First-principles data

- initially bare NiAl(110), after adsorbing 1.1 O per nm², reaction H2O(g) → O(surface) + H2(g), 0.92 nm² cell: RPBE//r²SCAN+rVV10 (remark: r2SCAN+rVV10 missed its lab check) mean reaction energy (from zero up to this coverage) -0.31 eV
- methylated a-SiO<sub>2</sub> (SiOCH model) with 2.8 Si-CH<sub>3</sub> and 1.4 OH per nm², reaction OH* + Hhfac → hfac* + H2O (Hhfac = hexafluoroacetylacetone (enol)), 1.45 nm² surface unit cell, gas-phase pressure of 10 Pa: transition-state theory on r²SCAN+rVV10 (remark: this method missed its lab check on sticking probabilities; one patch of a glass that a learned potential made; the slab may have a lower form) log10 of the net rate per site in s⁻¹, ignoring competing reactions (150 °C) -5.8, log10 of the net rate per site in s⁻¹, ignoring competing reactions (250 °C) -5.0, log10 of the net rate per site in s⁻¹, ignoring competing reactions (350 °C) -4.5, log10 of the net rate per site in s⁻¹, ignoring competing reactions (450 °C) -4.0
- amorphous In-Ga-Zn oxide (In:Ga:Zn = 2:1:1), Zn atom (bonded to 5 O at 1.89 to 2.49 Å), defect-free, quenched sample 3: LAK on r²SCAN geometries (remark: such values missed their lab check; a learned potential made the glass) quadrupole coupling C_Q of ⁶⁷Zn -24.0 MHz
- alpha-arsenic tritelluride, tantalum interstitial (Ta<sub>i</sub>): r²SCAN+rVV10 (remark: this charge state isn't settled) distance from the Ta atom to its nearest neighbour, Te (charge +5) 2.62 Å, distance from the Ta atom to its nearest neighbour, Te (charge +3) 2.58 Å, distance from the Ta atom to its nearest neighbour, As (charge +1) 2.65 Å
- otherwise H-passivated Si(001)-(2×1) surface, band of the antisymmetric Si-H stretch of SiH3 bonded to Ge (4 modes per cell) at the reacting site after the step Si2H6(g) → SiH3* + SiH3* (at neighbouring atoms of two dimers in one row (bare Ge and bare Ge)), cell covering 2.4 square nanometres: GGA-PBEsol (remark: not checked against measurements; the product may have lower forms) infrared intensity (per cell, field normal to the surface) 14 km/mol
- bixbyite indium(III) oxide in #206, vacant indium site (Va<sub>In</sub>), at the In site with 6 O neighbors (average distance 2.18 Å), spin moment 1 μB in the -2 charge state and 0 μB in the -3 charge state, with the -2 charge state in a metastable structure: r2SCAN meta-GGA (remark: one charge is never the lowest (negative U); the host also self-traps holes; such energies were too low in their lab check) vertical emission energy if radiative (hole capture at charge -3) 0.77 eV, vertical photoionization energy (hole release from charge -2) 1.53 eV
- O vacancy near the amorphous HfO<sub>2</sub>/amorphous In<sub>2</sub>O<sub>3</sub> interface, 6.5 Å into the amorphous In2O3 from interface 1, total charge +1, reaction: H in the O vacancy → the vacancy + H on a nearby anion: r²SCAN + harmonic transition-state theory (remark: one path at one site in one model; only H's modes are counted; no tunnelling; not checked against measurements) kinetic isotope effect on the forward rate, hydrogen over deuterium (at 125 °C) 1.6, kinetic isotope effect on the forward rate, hydrogen over deuterium (at 400 °C) 1.5, kinetic isotope effect on the reverse rate, hydrogen over deuterium (at 125 °C) 4.7, kinetic isotope effect on the reverse rate, hydrogen over deuterium (at 400 °C) 2.5
- β-Si<sub>3</sub>N<sub>4</sub>(0001) passivated by 6.0 NH<sub>2</sub> and 6.0 NH per nm², etch step (*N)2SiF2 + Cl2(g) → (*N)SiClF2 + *NCl (Cl2 breaking the Si-N back bond; once the site has reacted with 1 HF; the site also has a dative bond to *NH2), simulation cell with a 1.50 nm² cross-section parallel to the surface: r²SCAN+rVV10 (remark: not checked against measurements) adsorption energy before reaction (negative if bound) -0.60 eV, reaction energy (from the separated reactants to the product) 0.61 eV
- bare TiN(100) slab, reaction Hf(NMe2)4 → C8H23HfN4* + H* (by C-H scission, with the H going to the surface's N; Hf(NMe2)4 = tetrakis(dimethylamido)hafnium), cell footprint 1.16 nm²: RPBE//r²SCAN+rVV10 (remark: r2SCAN+rVV10 missed its lab check on barriers; crowded by its periodic images) activation barrier (from the adsorbed state) 1.50 eV, transition-state energy (relative to the separated reactants) 2.18 eV
- amorphous In-Ga-Zn oxide (In:Ga:Zn = 4:2:3), O atom (bonded to 3 In; 2.97 Å from the defect) at interstitial H (charge +1; as a hydroxyl; nearest metals Zn at 2.5 Å, In at 2.6 Å, In at 2.9 Å, In at 3.1 Å and Ga at 3.2 Å): r2SCAN meta-GGA (remark: not checked against measurements; a learned potential made the glass; without the cell's charged background, about 0.2 eV higher per unit of positive charge; with the core hole its sign may differ) initial-state O 1s binding-energy shift (relative to its element's mean in the defect-free film) 0.25 eV, initial-state O 1s binding-energy shift (relative to the same atom without the defect) 0.30 eV
- bare Cu(111) surface, C atom (in C4FeO4; bonded to O and Fe; one of 2 alike) of reacted Fe(CO)5 (split into C4FeO4 (on Cu) and CO (on Cu)), at a coverage of 1.14/nm²: PBEsol ΔSCF on r²SCAN+rVV10 geometries (remark: not checked against measurements; other products may be lower) core-level C 1s binding-energy shift (relative to C bonded to O and Fe in gaseous Fe(CO)5, the mean over its unlike such atoms, after adding the adsorbate-free surface's work function) -2.97 eV
- interstitial O in amorphous Ga2O3, at a site where it rests at charge 0 as a peroxide ion, with O bonded to Ga at 1.95 Å, Ga at 2.10 Å, and O bonded to Ga at 1.93 Å, Ga at 2.01 Å: HSE06 (relaxed in HSE06) (remark: a learned potential made the glass; not checked against measurements, and a related check on crystals missed; one site in one model) effective correlation energy U 0.01 eV
- polar orthorhombic (Pca21) Hf0.25Zr0.75O2 with Ce on 3.12% of the cation sites, stress-free, one quasi-random Zr24Hf7CeO64 cell, uniform polarization reversal through the tetragonal structure: r²SCAN+rVV10 volume per cation site (at the transition state) 34.00 Å³, calculated band gap (at the transition state) 2.63 eV
- Mg at the symmetric (10-12)[1-210] tilt GB in Ru (hcp), segregant areal density 1.46 nm^-2: RPBE (remark: the same calculation in r2SCAN missed its lab check) segregation energy from its most stable site in bulk Ru (negative if bound) (most stable site) -0.58 eV
- the gas-phase dissociative ionization e⁻ + GeMeBr → GeMe + Br⁺ + 2 e⁻: ωB97M-V//ωB97X-D3(BJ) (remark: not checked against measurements) thermochemical threshold energy at 0 K 15.21 eV
- gas-phase ion-pair formation e⁻ + BMe2(NSi2H6) → BMe(NSi2H6)⁺ + CH3⁻ + e⁻: B2GP-PLYP-D3(BJ)//ωB97X-D3(BJ) (remark: not checked against measurements) thermochemical threshold energy at 0 K 9.66 eV
- diamond-cubic Ge in Fd-3m, Se on Ge's site, neutral: GGA-PBEsol (remark: rough, as its electronic state depends on the k-points) distance from Se to Ge (the 4 nearest Ge) 2.60 Å
- an adlayer of OH on Si-terminated tetragonal MoSi2(112), 1.24 nm² cell: r²SCAN+rVV10//rev-vdW-DF2 (remark: not checked against measurements) mean formation energy per adsorbate (0.8 per nm², against H2O(g) and H2(g)) -1.48 eV, mean formation energy per adsorbate (3.2 per nm², against H2O(g) and H2(g)) -1.38 eV, mean formation energy per adsorbate (4.8 per nm², against H2O(g) and H2(g)) -1.33 eV
- cadmium telluride (CdTe), hydrogen interstitial (H<sub>i</sub>), charge +1, C3v symmetry, local vibrational mode: the highest of 2, mainly a stretch of Te-H: HSE06 at r²SCAN's lattice harmonic wavenumber (64-site cell, one k-point) 2074 cm-1
- H loss from cyclo[C(CHC)CCHCHCH]* to the surface, giving cyclo[C(CHC)CCCHCH]* + H*, on Rh(211): r²SCAN+rVV10//rev-vdW-DF2 (remark: not checked against measurements; the slab's lower magnetic state isn't used) reaction energy (each species adsorbed separately) 0.11 eV
- monoclinic hafnia, tin-on-hafnium substitution (Sn<sub>Hf</sub>), q = -2, n<sub>def</sub> = 1 × 10²⁰ cm⁻³, no scattering by free carriers: HSE06 (partly with r²SCAN force constants) + T-matrix and Boltzmann transport (remark: the same calculation in r2SCAN missed its lab check on dopants that give free carriers; the defect's scattering is probably a little low; the host's anharmonic force constants fit less well than usual) mean phonon-defect scattering rate (1.5 THz) 5.2 ns⁻¹, mean phonon-defect scattering rate (2 THz) 17 ns⁻¹, mean phonon-defect scattering rate (3 THz) 52 ns⁻¹, mean phonon-defect scattering rate (4 THz) 64 ns⁻¹, mean phonon-defect scattering rate (6 THz) 80 ns⁻¹, mean phonon-defect scattering rate (8 THz) 130 ns⁻¹
- amorphous InGaZnO<sub>4</sub> generated with a cooling rate of 270 K/ps, Ga atom (bonded to 4 O; 3.38 Å from the defect) at an O vacancy holding one H (charge -1; as H on metal; the missing O was bonded to 1 In and 2 Ga; nearest metals Ga at 1.7 Å, Ga at 1.8 Å, In at 2.5 Å, Ga at 3.4 Å and Zn at 3.4 Å): r2SCAN meta-GGA (remark: not checked against measurements; a learned potential made the glass; metals trap two of the electrons, and in HSE06 such forms are almost never as stable as charge +1; includes a lasting rearrangement of the glass; without the cell's charged background, about 0.2 eV higher per unit of positive charge; with the core hole its sign may differ) initial-state Ga 1s binding-energy shift (relative to its element's mean in the defect-free film) 0.36 eV, initial-state Ga 1s binding-energy shift (relative to the same atom without the defect) 0.03 eV
- neutral Be atom interacting with a neutral Br atom in vacuum, lowest electronic state found, relative to the separated-atom limit: scalar-relativistic PBE0 (remark: not checked against measurements) interaction energy (0.1 Å apart) 9749.8 eV, interaction energy (0.125 Å apart) 6755.6 eV, interaction energy (0.15 Å apart) 4883.1 eV, interaction energy (0.2 Å apart) 2788.9 eV, interaction energy (0.25 Å apart) 1755.7 eV, interaction energy (0.3 Å apart) 1194.8 eV
- Cl in place of N in the a-HfO<sub>2</sub> stack between TiN(001) electrodes, with an added 5.2 O/nm², in the interfacial atomic layer of the electrode at interface 1, 1 Hf and 5 Ti nearest neighbours, areal density 8.6×10¹³ cm⁻²: LAK (remark: one site in one model; includes another atom's leaving its site) Bader charge of the Cl atom -0.77 e